Calculated properties

HSE (33% exact exchange) defect energies in mass action predicts that beryllium-doped GaAs with a dopant concentration of 10^18.36 cm⁻³, grown at 500 °C and anion share 0.57 (remark: an upper limit) has a log10 of the compensating charge per cm³ of 12.
VASP (PBEsol with hybrid band edges) predicts that niobium-doped MoSe2 with a dopant concentration of 10^20.7 cm⁻³, grown at 1100 °C and anion share 0.72 (remark: an upper limit) has a log10 of the compensating charge per cm³ of 12.
HSE (25% exact exchange in Si, 33% in Ge) defect energies with mass action predicts that Al-doped Ge with a doping level of 10^20.02 cm⁻³ and a growth temperature of 700 °C (remark: an upper limit) has a log10 of the compensating charge per cm³ of 12.
HSE with exchange set by host (25% Si, 33% Ge) predicts that Ga-doped Ge with a doping level of 10^20.04 cm⁻³ and a growth temperature of 700 °C (remark: an upper limit) has a log10 of the compensating charge per cm³ of 12.
Our DFT code (r2SCAN) gives cubic AlN doped with magnesium to a concentration of 10^16 cm⁻³ and annealed at 800 °C after growth at 1100 °C, anion share 0.8 and a hydrogen pressure of 10^−1 bar (remark: hydrogen from H2 or its compound with the anion, whichever gives it the lower chemical potential; an upper limit) a log10 of the compensating charge per cm³ of 12.
VASP (PBEsol) predicts that silver-doped SnSe with a dopant concentration of 10^15 cm⁻³, grown at 300 °C and anion share 1 (remark: an upper limit) has a log10 of the compensating charge per cm³ of 12.
VASP (PBEsol) predicts that GaAs grown in a hydrogen ambient (10^−1 bar, 600 °C, anion share 0.5) with Mg at a doping level of 10^15.4 cm⁻³ and given a post-growth anneal at 450 °C (remark: an upper limit) has a log10 of the compensating charge per cm³ of 12.
VASP (PBEsol with hybrid band edges) predicts that a solid solution of 40 mol% BAs in BP, Be-doped at a level of 10^16.8 cm⁻³, grown under hydrogen (10^−3 bar, 900 °C, anion share 0) and thermally annealed at 575 °C (remark: an upper limit) has a log10 of the compensating charge per cm³ of 12.
Our DFT code (r2SCAN) gives lithium-doped CuGaO2 with a dopant concentration of 10^20.5 cm⁻³, grown at 1100 °C with anion and copper shares of 0.55 and 1 respectively a log10 of the compensating charge per cm³ of 15.62 and a log10 of the solubility per cm³ of 19.82.
HSE (33% exact exchange) defect energies in mass action gives GaP grown in a hydrogen ambient (10^−2 bar, 1000 °C, anion share 0.4) with Zn at a doping level of 10^17.6 cm⁻³ and given a post-growth anneal at 500 °C (remark: an upper limit) a log10 of the compensating charge per cm³ of 12.
VASP (PBEsol with hybrid band edges) predicts that tantalum-doped WSe2 with a dopant concentration of 10^19.9 cm⁻³, grown at 500 °C and anion share 0.6 (remark: an upper limit) has a log10 of the compensating charge per cm³ of 12.
VASP (PBEsol) gives Si with 10% Ge, doped with 10^19.55 cm⁻³ Ga, grown at 650 °C (remark: an upper limit) a log10 of the compensating charge per cm³ of 12.
VASP (PBEsol) gives niobium-doped WS2 with a dopant concentration of 10^20.7 cm⁻³, grown at 1100 °C and anion share 0.8 (remark: an upper limit) a log10 of the compensating charge per cm³ of 12.
HSE (33% exact exchange) defect energies in mass action gives SnS grown in a hydrogen ambient (10^−2 bar, 300 °C, anion share 1) with Na at a doping level of 10^18 cm⁻³ and given a post-growth anneal at 250 °C (remark: hydrogen from H2 or its compound with the anion, whichever gives it the lower chemical potential; an upper limit) a log10 of the compensating charge per cm³ of 12.
Our DFT code (r2SCAN) predicts that 4H-SiC, doped with 10^17.55 cm⁻³ Al, grown at 1400 °C with anion share 0.8 (remark: an upper limit) has a log10 of the compensating charge per cm³ of 12.
VASP (PBEsol) gives MgTe–ZnTe alloy (10% ZnTe) doped with N to 10^15.6 cm⁻³ and grown at 300 °C, anion share 0.7 and a hydrogen partial pressure of 10^0 bar (remark: an upper limit) a log10 of the compensating charge per cm³ of 12.
Our DFT code (r2SCAN) gives beryllium-doped BAs with a dopant concentration of 10^19.34 cm⁻³, grown at 875 °C and anion share 0 (remark: an upper limit) a log10 of the compensating charge per cm³ of 12.
Our DFT code (r2SCAN) predicts that GeO2 grown in a hydrogen ambient (10^0 bar, 1000 °C, anion share 1) with Al at a doping level of 10^15.5 cm⁻³ and given a post-growth anneal at 1000 °C (remark: hydrogen from H2 or its compound with the anion, whichever gives it the lower chemical potential; an upper limit) has a log10 of the compensating charge per cm³ of 12.
HSE (33% exact exchange) defect energies with mass action gives CuInSe2, doped with 10^18 cm⁻³ Mg, grown at 950 °C with anion share 1 and copper share 1 a log10 of the compensating charge per cm³ of 18.18, a log10 of the solubility per cm³ of 20.90 and a supersaturation of -0.737 eV.
VASP (PBEsol with hybrid band edges) gives a solid solution of 20 mol% WS2 in WSe2, Ta-doped at a level of 10^20 cm⁻³, after growth at 900 °C with anion share 0.8 (remark: an upper limit) a log10 of the compensating charge per cm³ of 12.
VASP (PBEsol with hybrid band edges) gives a solid solution of 25 mol% ZnTe in CdTe, Sb-doped at a level of 10^17.75 cm⁻³, after growth at 1000 °C with anion share 0.2 a log10 of the compensating charge per cm³ of 17.23 and a supersaturation of -0.479 eV.
HSE (33% exact exchange) defect energies in mass action predicts that zinc-doped GaAs with a dopant concentration of 10^18.1 cm⁻³, grown at 675 °C and anion share 0.5 (remark: an upper limit) has a log10 of the compensating charge per cm³ of 12.
VASP (PBEsol) predicts that GeO2 with 5% SnO2, doped with 10^16 cm⁻³ Al, grown at 800 °C with anion share 1 and 10^0 bar of hydrogen, annealed at 800 °C (remark: hydrogen from H2 or its compound with the anion, whichever gives it the lower chemical potential; an upper limit) has a log10 of the compensating charge per cm³ of 12.
Our DFT code (r2SCAN) gives a solid solution of 25 mol% ZnTe in CdTe, As-doped at a level of 10^17.4 cm⁻³, after growth at 420 °C with anion share 0.2 (remark: an upper limit) a log10 of the compensating charge per cm³ of 12.
VASP (PBEsol with hybrid band edges) gives Ge_(1−x)Si_x (x = 50%) doped with 10^18.7 cm⁻³ B and grown at 900 °C (remark: an upper limit) a log10 of the compensating charge per cm³ of 12.
HSE (33% exact exchange) defect energies with mass action gives a solid solution of 35 mol% CuI in CuBr, Li-doped at a level of 10^17.9 cm⁻³, after growth at 230 °C with anion share 1 (remark: an upper limit) a log10 of the compensating charge per cm³ of 12.
Our DFT code (r2SCAN) gives B-doped Si with a doping level of 10^19.5 cm⁻³ and a growth temperature of 1200 °C (remark: an upper limit) a log10 of the compensating charge per cm³ of 12.
VASP (PBEsol) predicts that Zn-doped Ge with a doping level of 10^15.4 cm⁻³ and a growth temperature of 700 °C (remark: an upper limit) has a log10 of the compensating charge per cm³ of 12.
HSE06 defect energies in mass-action equilibrium predicts that Cu2O grown in a hydrogen ambient (10^−2 bar, 1100 °C, anion share 1) with N at a doping level of 10^18 cm⁻³ and given a post-growth anneal at 400 °C (remark: hydrogen from H2 or its compound with the anion, whichever gives it the lower chemical potential) has a log10 of the compensating charge per cm³ of 15.61.
VASP (PBEsol) gives Be-doped diamond (C) with a dopant concentration of 10^19 cm⁻³, annealed at 600 °C after growth at 1100 °C and a hydrogen pressure of 10^−1 bar (remark: hydrogen from H2 or its compound with the anion, whichever gives it the lower chemical potential; an upper limit) a log10 of the compensating charge per cm³ of 12 and a log10 of the solubility per cm³ of 10.00.
HSE06 defect energies with mass action gives niobium-doped MoS2 with a dopant concentration of 10^20.32 cm⁻³, grown at 1100 °C and anion share 0.85 (remark: an upper limit) a log10 of the compensating charge per cm³ of 12.
HSE (33% exact exchange) defect energies in mass action gives zinc-doped InP with a dopant concentration of 10^16.72 cm⁻³, grown at 850 °C and anion share 0.48 (remark: an upper limit) a log10 of the compensating charge per cm³ of 12.